DFT results

Formula  Symmetry  System  Method  Result
TiNbB  Cmcm, #63  spin-orbit: if heavy  r²SCAN  α²F-weighted log-average phonon energy from r2SCAN, including any correction for SOC 19.2 meV; r2SCAN London penetration depth λ$_{L}$ in the clean limit, including any SOC correction 49 nm; ξ$_{clean}$ (r²SCAN, incl. spin-orbit coupling correction, if any) 31 nm; superconducting gap variation across the Fermi surface (r2SCAN, SOC-corrected where applicable) 43 %; product λ⟨ω²⟩ of EPC constant and mean square phonon frequency in r2SCAN, with any SOC correction 570 meV²; depairing current density J$_{d}$ of the defect-free crystal 131.9 MA/cm²
Ti$_{8}$CN$_{3}$  Cmmm, #65  spin-orbit: if heavy  r²SCAN  α²F-weighted log-average phonon energy from r2SCAN, including any correction for SOC 32.6 meV; λ⟨ω²⟩ 492 meV²
Ti$_{3}$ON  Imm2, #44  spin-orbit: if heavy  r²SCAN  α²F-weighted log-average phonon energy from r2SCAN, including any correction for SOC 23.4 meV; r2SCAN London penetration depth λ$_{L}$ in the clean limit, including any SOC correction 69 nm; ξ$_{clean}$ (r²SCAN, incl. spin-orbit coupling correction, if any) 41 nm; superconducting gap variation across the Fermi surface (r2SCAN, SOC-corrected where applicable) 54 %; product λ⟨ω²⟩ of EPC constant and mean square phonon frequency in r2SCAN, with any SOC correction 749 meV²
Ru5CuAl6  P-3m1  spin-orbit: if heavy  r²SCAN  α²F-weighted log-average phonon energy from r2SCAN, including any correction for SOC 22.1 meV; λ⟨ω²⟩ 133 meV²
TiNb5C5  Cm  spin-orbit: if heavy  r²SCAN  α²F-weighted log-average phonon energy from r2SCAN, including any correction for SOC 34.1 meV; r2SCAN London penetration depth λ$_{L}$ in the clean limit, including any SOC correction 67 nm; ξ$_{clean}$ (r²SCAN, incl. spin-orbit coupling correction, if any) 913 nm; product λ⟨ω²⟩ of EPC constant and mean square phonon frequency in r2SCAN, with any SOC correction 816 meV²; depairing current density J$_{d}$ of the defect-free crystal 2.46 MA/cm²
NaScRh$_{2}$  Fm$\bar{3}$m, #225  spin-orbit: if heavy  r²SCAN  α²F-weighted log-average phonon energy from r2SCAN, including any correction for SOC 13.8 meV; λ⟨ω²⟩ 50.6 meV²
Ru$_{4}$Rh$_{5}$  R$\bar{3}$m, #166  spin-orbit: if heavy  r²SCAN  α²F-weighted log-average phonon energy from r2SCAN, including any correction for SOC 21.9 meV; r2SCAN London penetration depth λ$_{L}$ in the clean limit, including any SOC correction 31 nm; ξ$_{clean}$ (r²SCAN, incl. spin-orbit coupling correction, if any) 547 nm; superconducting gap variation across the Fermi surface (r2SCAN, SOC-corrected where applicable) 39 %; product λ⟨ω²⟩ of EPC constant and mean square phonon frequency in r2SCAN, with any SOC correction 234 meV²
Tc2Si  Pnma  spin-orbit: if heavy  r²SCAN  α²F-weighted log-average phonon energy from r2SCAN, including any correction for SOC 15.3 meV; r2SCAN London penetration depth λ$_{L}$ in the clean limit, including any SOC correction 78 nm; ξ$_{clean}$ (r²SCAN, incl. spin-orbit coupling correction, if any) 28 nm; superconducting gap variation across the Fermi surface (r2SCAN, SOC-corrected where applicable) 27 %; product λ⟨ω²⟩ of EPC constant and mean square phonon frequency in r2SCAN, with any SOC correction 341 meV²
Zr$_{4}$CuGe  P4/mcc, #124  spin-orbit: if heavy  r²SCAN  α²F-weighted log-average phonon energy from r2SCAN, including any correction for SOC 12.9 meV; r2SCAN London penetration depth λ$_{L}$ in the clean limit, including any SOC correction 90 nm; ξ$_{clean}$ (r²SCAN, incl. spin-orbit coupling correction, if any) 21 nm; superconducting gap variation across the Fermi surface (r2SCAN, SOC-corrected where applicable) 55 %; product λ⟨ω²⟩ of EPC constant and mean square phonon frequency in r2SCAN, with any SOC correction 229 meV²
Ti$_{4}$NbGe$_{3}$  P$\bar{3}$1m, #162  spin-orbit: if heavy  r²SCAN  α²F-weighted log-average phonon energy from r2SCAN, including any correction for SOC 19.8 meV; r2SCAN London penetration depth λ$_{L}$ in the clean limit, including any SOC correction 108 nm; ξ$_{clean}$ (r²SCAN, incl. spin-orbit coupling correction, if any) 549 nm; λ⟨ω²⟩ 213 meV²
B2 NiGa  Pm$\bar{3}$m, #221  spin-orbit: if heavy  r²SCAN  α²F-weighted log-average phonon energy from r2SCAN, including any correction for SOC 12.8 meV; r2SCAN London penetration depth λ$_{L}$ in the clean limit, including any SOC correction 32 nm; ξ$_{clean}$ (r²SCAN, incl. spin-orbit coupling correction, if any) 961 nm; superconducting gap variation across the Fermi surface (r2SCAN, SOC-corrected where applicable) 117 %; product λ⟨ω²⟩ of EPC constant and mean square phonon frequency in r2SCAN, with any SOC correction 114 meV²; depairing current density J$_{d}$ of the defect-free crystal 9.95 MA/cm²
Zr$_{2}$CS  R$\bar{3}$m, #166  spin-orbit: if heavy  r²SCAN  α²F-weighted log-average phonon energy from r2SCAN, including any correction for SOC 25.2 meV; r2SCAN London penetration depth λ$_{L}$ in the clean limit, including any SOC correction 69 nm; ξ$_{clean}$ (r²SCAN, incl. spin-orbit coupling correction, if any) 1887 nm; product λ⟨ω²⟩ of EPC constant and mean square phonon frequency in r2SCAN, with any SOC correction 383 meV²; depairing current density J$_{d}$ of the defect-free crystal 1.11 MA/cm²
Ag$_{3}$Al$_{5}$  R3m, #160  spin-orbit: if heavy  r²SCAN  α²F-weighted log-average phonon energy from r2SCAN, including any correction for SOC 20.3 meV; product λ⟨ω²⟩ of EPC constant and mean square phonon frequency in r2SCAN, with any SOC correction 225 meV²
Ho3O2Se  P-3m1  spin-orbit: if heavy  r²SCAN  α²F-weighted log-average phonon energy from r2SCAN, including any correction for SOC 15.1 meV; r2SCAN London penetration depth λ$_{L}$ in the clean limit, including any SOC correction 65 nm; ξ$_{clean}$ (r²SCAN, incl. spin-orbit coupling correction, if any) 62 nm; superconducting gap variation across the Fermi surface (r2SCAN, SOC-corrected where applicable) 45 %; product λ⟨ω²⟩ of EPC constant and mean square phonon frequency in r2SCAN, with any SOC correction 408 meV²
Zr$_{3}$Ni$_{4}$As$_{4}$  Immm, #71  spin-orbit: if heavy  r²SCAN  α²F-weighted log-average phonon energy from r2SCAN, including any correction for SOC 15.2 meV; product λ⟨ω²⟩ of EPC constant and mean square phonon frequency in r2SCAN, with any SOC correction 108 meV²
Li$_{8}$Ag  I4/mmm, #139  spin-orbit: if heavy  r²SCAN  α²F-weighted log-average phonon energy from r2SCAN, including any correction for SOC 15.4 meV; r2SCAN London penetration depth λ$_{L}$ in the clean limit, including any SOC correction 41 nm; ξ$_{clean}$ (r²SCAN, incl. spin-orbit coupling correction, if any) 1568 nm; λ⟨ω²⟩ 241 meV²
Sr$_{2}$CaRh  Pnma, #62  spin-orbit: if heavy  r²SCAN  α²F-weighted log-average phonon energy from r2SCAN, including any correction for SOC 8.3 meV; λ⟨ω²⟩ 16.8 meV²
Ni$_{5}$Al$_{2}$Ge  Cmmm, #65  spin-orbit: if heavy  r²SCAN  α²F-weighted log-average phonon energy from r2SCAN, including any correction for SOC 18.0 meV; product λ⟨ω²⟩ of EPC constant and mean square phonon frequency in r2SCAN, with any SOC correction 125 meV²; depairing current density J$_{d}$ of the defect-free crystal 0.00 MA/cm²